Calculated properties

AlN(10-10) with each topmost Al capped by one OH and each topmost N by one H, etch step *Al + *OH + HCl(g) + H2O(g) → *Al-Cl + H2O(g) + H2O(g) (HCl turning OH into H2O, with H2O as the proton's relay), supercell cross-section 0.93 nm² / r2SCAN+rVV10 (remark: not checked against measurements; a higher saddle may lie on the way; the saddle covers only a later part of the step; the surface is metastable, as it has a lower form) / reaction barrier with an intermediate as the reference 0.66 eV / transition state energy ETS referenced to the free reactants -0.74 eV / overall energy barrier (largest increase from any state to a subsequent one, including desorption) 1.23 eV